Formula  Symmetry  System  Method  Remark  Result
SiC  P6₃mc, No. 186  substitutional Pb on the Si site at the (3,1) single Shockley stacking fault on the (0001) plane, 4H polytype, Zhdanov notation read towards the Si face, charge state 0  r²SCAN (VASP)  -  V_rel (far from the fault) 12.4 Å^3
α-quartz SiO₂  -  Si-site Cu, ground-state structure at each charge state q  HSE  not checked against measurements  defect relaxation volume for q = 0 0.3 Å^3
monoclinic HfO₂  P2₁/c, No. 14  O-site Br, ground-state structure at each charge state q  r²SCAN  not checked against measurements  trace of the relaxation volume tensor for q = +3, EF at the VBM 11.5 Å^3; V_rel (q = +3, EF = CBM) 14.1 Å^3; ∂E^f/∂ε_biax, (001) plane, tensile ε > 0, q = +3, EF = VBM -217 meV/%; strain derivative of the defect formation energy under uniaxial tension along [100], charge state +3, Fermi level at the VBM -22 meV/%
HfZrO4  Pc  Al on Hf's site next to F on O's site, an ordered alloy, in its lowest form at each charge  r²SCAN  not checked against measurements  trace of the relaxation volume tensor for q = -2, EF at the VBM 3.7 Å^3; V_rel (q = -2, EF = CBM) -0.5 Å^3; ∂E^f/∂ε_biax, (001) plane, tensile ε > 0, q = -2, EF = VBM 1 meV/%; strain derivative of the defect formation energy under uniaxial tension along [100], charge state -2, Fermi level at the VBM 24 meV/%
wurtzite GaN  P6₃mc, No. 186  Ga-site Zn, ground-state structure at each charge state q  HSE  not checked against measurements  defect relaxation volume for q = 0 2.2 Å^3; slope of the defect formation energy versus biaxial strain in the (001) plane (tensile positive) for charge state 0 -19 meV/%; lowest slope of formation energy vs. tensile strain among defect orientations, uniaxial stress along [100], charge 0 -35 meV/%; maximum ∂E_form/∂ε over orientations, uniaxial tension along [100] with lateral relaxation, charge state 0 8 meV/%
2H-AlN  -  Al vacancy, ground-state structure at each charge state q  DD-r²SCAN  not checked against measurements  trace of the relaxation volume tensor for q = -2, EF at the VBM 5.6 Å^3; V_rel (q = -2, EF = CBM) -8.4 Å^3; ∂E^f/∂ε_biax, (001) plane, tensile ε > 0, q = -2, EF = VBM -350 meV/%; lowest slope of formation energy vs. tensile strain among defect orientations, uniaxial stress along [100], charge -2, Fermi level at the valence band maximum -143 meV/%; upper limit over orientations of the formation energy vs. tensile strain slope, uniaxial stress along [100], charge -2, Fermi energy at the valence band edge -116 meV/%
sapphire (Al₂O₃)  -  Al-site Zn, ground-state structure at each charge state q  DD-r²SCAN  not checked against measurements  trace of the relaxation volume tensor for q = -1, EF at the VBM 5.6 Å^3; V_rel (q = -1, EF = CBM) -2.5 Å^3; ∂E^f/∂ε_biax, (001) plane, tensile ε > 0, q = -1, EF = VBM -253 meV/%; strain derivative of the defect formation energy under uniaxial tension along [100], charge state -1, Fermi level at the VBM -89 meV/%
fcc Ir  -  lattice vacancy  r²SCAN  the same calculation in PBEsol missed its lab check  defect relaxation volume -5.3 Å^3; rate of change of formation energy with (111) in-plane biaxial tensile strain 186 meV/%; ∂E_form/∂ε for [100] uniaxial loading with free lateral relaxation, tensile strain positive 55 meV/%
InGaZnO₄  P2/m, No. 10  S at an interstitial site, ordered cation arrangement, most stable configuration along its hopping path  r²SCAN  a rival form or path lies close; not checked against measurements  defect relaxation volume for q = 0 21.3 Å^3
B2 RuAl  Pm-3m, No. 221  Al-site Y  r²SCAN  not checked against measurements  defect relaxation volume 12.3 Å^3; rate of change of formation energy with (001) in-plane biaxial tensile strain -182 meV/%; ∂E_form/∂ε for [100] uniaxial loading with free lateral relaxation, tensile strain positive -62 meV/%
zinc-blende Si₀.₅Ge₀.₅  -  Zr at an interstitial site, atomically ordered alloy, minimum-energy site along the migration pathway  HSE  not checked against measurements  trace of the relaxation volume tensor for q = +1, EF at the VBM 18.2 Å^3; V_rel (q = +1, EF = CBM) 15.4 Å^3
Pd  Fm-3m, No. 225  N hopping between interstitial positions, at the highest-energy saddle point for 3D diffusion, N coordinated by 3 Pd  r²SCAN  run without spin, though r2SCAN would give the crystal moments; rough, from a coarse k-mesh  defect relaxation volume 11.0 Å^3